Simulation summary

Formula & Space group & Case & Method & Calculated band gap [eV] \\
\hline
RbBr (rubidium bromide) & - & (001) film, about 10 Å thick, with silver in place of the outermost rubidium & vdW-DF-C09 & 1.4 \\
TaVNb2O10 & Pm & - & HSE06 & 2.7 \\